Computed values

Crystal	Symmetry	Case	Method	Remark	Result	experiment
Ti3IrN	Cmcm	(130) surface	DFT-r2SCAN	-	work function 4.19 eV	-
chalcopyrite-type ZnSiP₂	-	-	DD-RSH-CAM with spin-orbit coupling	-	calculated bandgap 2.02 eV	band gap 2.07 eV (chalcopyrite)
Li3Ni4Si2	P-3m1	-	DFT-r2SCAN	-	volume per atom 10.7 A^3/atom	-
In₇AlSb₈	F4̄3m	interstitial Ag (Agᵢ)	a hydrogen-like model (on r2SCAN+rVV10's band mass)	a hydrogen-like estimate	defect donor level below the conduction band edge 0.00 eV; depth of the defect's deepest level from the nearer band edge 0.00 eV	-
Ce₃Cu₄Ge₄	Immm	-	DFT-r2SCAN	the magnetic order is undecided	net magnetization 0.00 μB/atom	-
Fe₅Si₂B	I4/mcm	-	DFT-r2SCAN	-	elongation of the equilibrium crystal shape 1; degree of flatness of the equilibrium particle shape 1.2; Wulff-shape surface energy Σγ_hkl A_hkl/ΣA_hkl 2.03 J/m²; formation energy E_f of 5 nm NPs -0.056 eV atom⁻¹; sphericity of the Wulff shape 0.96; contribution of {001} to the surface area of the equilibrium crystal shape (ECS) 6.6 %	-
Au₅GeO₄	P2₁/c	-	DFT-HSE06	-	calculated smallest direct gap 0.99 eV; calculated band gap with SOC 0.79 eV; density 11.78 g/cm^3; energy relative to competing phases 274 meV/atom	-
TiTa₂	I4/mmm	-	DFT-r2SCAN	-	volume per atom 17.9 A^3/atom	-
Sr₄IrO₆	R3̄c	-	DFT-r2SCAN	-	elongation of the equilibrium crystal shape 1.5; degree of flatness of the equilibrium particle shape 1; Wulff area fraction of the main facet family 50 %; Wulff-shape surface energy Σγ_hkl A_hkl/ΣA_hkl 1.05 J/m²; formation energy E_f of 5 nm NPs -2.376 eV atom⁻¹; sphericity of the Wulff shape 0.93	-
Sr2Rh3Ga9	C2/c	-	DFT-r2SCAN	-	incompressibility 99 GPa	-
HSiAsO₃	Pnma	-	r2SCAN+D4	-	incompressibility 22 GPa	-
ErMo6S8	R-3	-	DFT-r2SCAN	-	formation enthalpy -1.06 eV atom⁻¹	-
HfZr3S6	C2/m	(131) surface	r2SCAN+rVV10	-	work function 3.86 eV	-
Tb₂Ir₂Hg	C2/c	-	DFT-r2SCAN	4f moments left out	net magnetization 0.00 μB/atom	-
SrSn₂O₃	Pcca	-	DFT-HSE06	-	calculated bandgap 3.00 eV	-
BaSnSb₂	I4/mcm	(101) facet	RPA, on RPBE's structures	-	adsorption energy of OH in the random phase approximation -0.54 eV	-